Simulation summary

Q: What does HSE06 (partly with r2SCAN force constants) + T-matrix and Boltzmann transport give for interstitial C in zinc-blende Ge0.5Si0.5 (ordered configuration, +1 charge state, spin moment 1 μ_B, carrier scattering excluded, defect density 1e20 cm⁻³) (remark: the same calculation in r2SCAN missed its lab check on dopants that give free carriers; leaves out scattering by the defect's spin or reorientation; from a small supercell, whose images affect the defect strongly; the real, disordered material conducts heat much less well)?
A: The lattice thermal conductivity reduction at 300 K is 64 % and the added lattice thermal resistivity Δ(1/κ_L) at 300 K is 14 m K/kW.

Task: estimate the HSE06 (partly with r2SCAN force constants) + T-matrix and Boltzmann transport result for interstitial Fe in indium(III) nitride (InN) (orientation-averaged, defect charge +2, spin moment 4 μ_B, concentration 1·10²⁰ cm⁻³, neglecting scattering by free electrons and holes) (remark: the same calculation in r2SCAN missed its lab check on dopants that give free carriers; the defect's scattering is probably a little low; leaves out scattering by the defect's spin or reorientation).
Answer: lattice thermal conductivity reduction at 300 K 58 % and added lattice thermal resistivity Δ(1/κ_L) at 300 K 10 m K/kW

Q: What does r2SCAN + T-matrix and Boltzmann transport give for interstitial Ti in zinc-blende BP [F-43m] (charge +1, 3 unpaired electrons, no free-carrier scattering, 1e20 defects/cm³) (remark: this method missed its lab check on dopants that give free carriers; leaves out scattering by the defect's spin or reorientation)?
A: The lattice thermal conductivity reduction at 300 K is 61 % and the added lattice thermal resistivity Δ(1/κ_L) at 300 K is 3.4 m K/kW.

Task: estimate the PBEsol (partly with r2SCAN force constants) + T-matrix and Boltzmann transport result for S on Sb's site in AlSb [F-43m] (charge +1, no free-carrier scattering, 1e20 defects/cm³) (remark: the same calculation in r2SCAN missed its lab check on dopants that give free carriers; the defect's scattering is probably a little low).
Answer: lattice thermal conductivity reduction at 300 K 37 % and added lattice thermal resistivity Δ(1/κ_L) at 300 K 14 m K/kW

Q: What does r2SCAN + T-matrix and Boltzmann transport give for Cl on O's site in alpha-Ga2O3 [R-3c] (charge +1, no free-carrier scattering, 1e20 defects/cm³, averaged over directions) (remark: this method missed its lab check on dopants that give free carriers; the defect's scattering is probably a little low)?
A: The lattice thermal conductivity reduction at 300 K is 9.0 % and the added lattice thermal resistivity Δ(1/κ_L) at 300 K is 6.1 m K/kW.

Task: estimate the PBEsol (partly with r2SCAN force constants) + T-matrix and Boltzmann transport result for Si-site Fe in 4H-silicon carbide (hexagonal Si position in the 4H lattice, charge q = +2, 2 unpaired e⁻, free-carrier scattering omitted, defects at 1E20/cm3, directional avg.) (remark: the same calculation in r2SCAN missed its lab check on dopants that give free carriers; the defect's scattering is probably a little low; leaves out scattering by the defect's spin or reorientation; from a small supercell, whose images affect the defect strongly; sensitive to a small gap between the defect's levels).
Answer: lattice thermal conductivity reduction at 300 K 48 % and added lattice thermal resistivity Δ(1/κ_L) at 300 K 2.2 m K/kW

Task: estimate the HSE06 (partly with r2SCAN force constants) + T-matrix and Boltzmann transport result for As-site Ge in aluminum arsenide (AlAs) (defect charge +1, spin moment 2 μ_B, concentration 1·10²⁰ cm⁻³, neglecting scattering by free electrons and holes) (remark: the same calculation in r2SCAN missed its lab check on dopants that give free carriers; the defect's scattering is probably a little low; leaves out scattering by the defect's spin or reorientation; rough, as its electronic state depends on the k-points).
Answer: lattice thermal conductivity reduction at 300 K 68 % and added lattice thermal resistivity Δ(1/κ_L) at 300 K 22 m K/kW

Q: What does PBEsol (partly with r2SCAN force constants) + T-matrix and Boltzmann transport give for interstitial Cl in cubic BAs [F-43m] (charge +1, no free-carrier scattering, 1e20 defects/cm³) (remark: the same calculation in r2SCAN missed its lab check on dopants that give free carriers; from a small supercell, whose images affect the defect strongly; rough, as an atom is too loosely held to be harmonic)?
A: The lattice thermal conductivity reduction at 300 K is 88 % and the added lattice thermal resistivity Δ(1/κ_L) at 300 K is 6.0 m K/kW.

Task: estimate the HSE06 (partly with r2SCAN force constants) + T-matrix and Boltzmann transport result for interstitial Fe in MgO [Fm-3m] (charge +3, 5 unpaired electrons, no free-carrier scattering, 1e20 defects/cm³) (remark: the same calculation in r2SCAN missed its lab check on dopants that give free carriers; the defect's scattering is probably a little low; leaves out scattering by the defect's spin or reorientation).
Answer: lattice thermal conductivity reduction at 300 K 46 % and added lattice thermal resistivity Δ(1/κ_L) at 300 K 16 m K/kW

Task: estimate the PBEsol (partly with r2SCAN force constants) + T-matrix and Boltzmann transport result for a vacancy on the Ga sublattice of gallium antimonide (GaSb) (charge state -3, free-carrier scattering neglected, defect concentration 1 × 10²⁰ cm⁻³) (remark: the same calculation in r2SCAN missed its lab check on dopants that give free carriers; the defect's scattering is probably a little low; from a small supercell, whose images affect the defect strongly; the host's gap nearly or wholly closes in this functional; a lower structure may have been missed; this charge state may not be the stable one).
Answer: lattice thermal conductivity reduction at 300 K 64 % and added lattice thermal resistivity Δ(1/κ_L) at 300 K 59 m K/kW

Task: estimate the HSE06 (partly with r2SCAN force constants) + T-matrix and Boltzmann transport result for Ga-site Ni in gallium(III) arsenide (GaAs) (charge state 0, 3 unpaired spins, defect concentration 1e20 cm⁻³) (remark: the same calculation in r2SCAN missed its lab check; leaves out scattering by the defect's spin or reorientation; from a small supercell, whose images affect the defect strongly).
Answer: lattice thermal conductivity reduction at 300 K 37 % and added lattice thermal resistivity Δ(1/κ_L) at 300 K 13 m K/kW

Q: What does HSE06 (partly with r2SCAN force constants) + T-matrix and Boltzmann transport give for Zn-site As in zinc(II) selenide (ZnSe) (charge state +1, free-carrier scattering neglected, defect concentration 1 × 10²⁰ cm⁻³) (remark: the same calculation in r2SCAN missed its lab check on dopants that give free carriers; the defect's scattering is probably a little low; from a small supercell, whose images affect the defect strongly)?
A: The lattice thermal conductivity reduction at 300 K is 43 % and the added lattice thermal resistivity Δ(1/κ_L) at 300 K is 43 m K/kW.